{"formula": "In2IrLa", "sg": "Cmcm", "case": "(001) surface, 4.1 Å thin film", "xc": "r2SCAN-L", "density of states within about 0.2 eV of the Fermi energy [states/eV per atom]": 1.373}
{"formula": "PtTaS2Se2", "sg": "Cm", "case": "2D slab, 2 monolayers", "xc": "BEEF-vdW", "density of states within about 0.2 eV of the Fermi energy [states/eV per atom]": 0.668}